With r²SCAN on HSE06 geometries, we obtain for Sc on Si's site next to interstitial F in 4H-SiC (P63mc) (4H polytype, charge +1, spin 1/2, on the quasi-cubic site of Si, about Cs symmetry, nucleus: C with 3 Si at 1.82 to 1.85 Å and 1 Sc at 2.06 Å, 3.69 Å from the atom with the most spin, mean of 2 alike) a Voronoi atomic spin population ρ of 0.035 electrons.